- loss of OH from BCl(OH) to give BCl in the gas phase: r²SCAN-D4//ωB97X-D3(BJ) (remark: not checked against measurements) bond dissociation energy at 0 K 4.92 eV